DFT results

W substituting for Cu at the Σ5 (210)[001] symmetric tilt grain boundary in fcc Cu, one W atom per 0.14 nm² of boundary, pulled along its normal at 0 K with the lateral lattice held, 30-site bicrystal 3.6 Å across at its narrowest with boundaries 12 Å apart | RPBE (remark: not checked against measurements) | change in the ideal tensile strength from the clean boundary's 12.1 %